Calculated properties

When Sr2Au2ZnSi5 (Amm2) (+0.5% uniaxial strain along [100]) is calculated with PBEsol (remark: without LO-TO splitting), the top optical phonon is 350 cm-1.
We ran r2SCAN on Cr₂Rh₉W (P-3m1) (remark: without LO-TO splitting) and found that its top optical phonon is 258 cm-1.
When O₆RuSrTe (P312) (-1.6% uniaxial strain along [0001]) is calculated with HSE06 (remark: without LO-TO splitting), the top optical phonon is 699 cm-1.
When K2MgGeSe4 (I-42m) (+1.2% biaxial strain in the (110) plane) is calculated with PBEsol (remark: without LO-TO splitting), the top optical phonon is 299 cm-1.